DFT results

Q: What does r2SCAN give for Hf4Co7Sn4 (space group P-43m)?
A: The theoretical band-gap energy is 0.00 eV.

Q: What does r2SCAN give for NaHf2Al7Si (space group P4/nmm)?
A: The volume is 17.7 Å^3/atom.

As measured, MnGaGe (P4/nmm) has an ordered moment of 1.66 μB (Cu2Sb type, for Mn, M(I) site) and a saturation magnetisation of 0.417 T (293 K).
Task: estimate the r2SCAN result for MnGaGe (space group P4/nmm).
Answer: site magnetic moment (max.) 3.42 μ_B, saturation magnetic polarisation Js 0.00 T, modulus of the electron spin polarization P(EF) 0.00 % and lowest energy among non-FM spin configurations, referenced to FM -18 meV per magnetic atom

Q: What does r2SCAN give for MgBe2H6 (space group Ibam)?
A: The magnetization M is 0.00 μB/atom.